Computed values

amorphous indium gallium zinc oxide with an atomic ratio of In:Ga:Zn = 1:3:6, O atom (bonded to 2 Ga and 2 Zn; 3.15 Å from the defect) at an O vacancy with one H 2.9 Å away (charge -1; as H on metal; the missing O was bonded to 1 Ga and 2 Zn; the metals nearest to the vacant site are Ga at 1.5 Å, Zn at 1.7 Å, Zn at 1.8 Å, Zn at 2.7 Å and Ga at 3.3 Å) by LAK on r2SCAN geometries (remark: such values missed their lab check; a learned potential made the glass; metals trap two of the electrons, and in HSE06 such forms are almost never as stable as charge +1) -> nuclear quadrupole coupling constant C_Q of ¹⁷O 2.83 MHz
amorphous indium zinc oxide with an atomic In:Zn ratio of 1:3, O atom (bonded to 3 In; to 3 In and 1 Zn without the defect; 1.98 Å from the defect) at interstitial H (charge -1; as a hydroxyl; nearest metals In at 2.4 Å, In at 2.5 Å, Zn at 2.6 Å, Zn at 2.8 Å and In at 3.0 Å) by HSE06 on r2SCAN geometries (remark: such values missed their lab check; a learned potential made the glass; it may ionize in a larger cell; metals trap two of the electrons, and in HSE06 such forms are almost never as stable as charge +1; the sign means little, as η is near 1) -> nuclear quadrupole coupling constant C_Q of ¹⁷O 4.18 MHz
amorphous indium gallium zinc oxide with an atomic ratio of In:Ga:Zn = 5:1:6, O atom (bonded to 1 In, 1 Ga and 1 Zn; 2.98 Å from the defect) at an O vacancy (charge +2; the missing O was bonded to 2 In and 2 Zn; nearest metals Zn at 2.2 Å, In at 2.2 Å, Zn at 2.6 Å, In at 2.6 Å and Ga at 3.3 Å) by HSE06 on r2SCAN geometries (remark: such values missed their lab check; a learned potential made the glass) -> nuclear quadrupole coupling constant C_Q of ¹⁷O 5.06 MHz
a-InGaZnO4 (cooling rate 3 K/ps), O atom (bonded to 1 In, 2 Ga and 1 Zn; 3.37 Å from the defect) at an O vacancy with one H 3.6 Å away (charge -1; as H on metal; the missing O was bonded to 2 In and 1 Zn; the metals nearest to the vacant site are Zn at 1.4 Å, Ga at 1.5 Å, In at 2.4 Å, Zn at 2.9 Å and Zn at 3.5 Å) by DFT-r2SCAN (remark: such values missed their lab check; a learned potential made the glass; metals trap two of the electrons, and in HSE06 such forms are almost never as stable as charge +1) -> nuclear quadrupole coupling constant C_Q of ¹⁷O -2.14 MHz, quadrupolar asymmetry parameter ηQ 0.27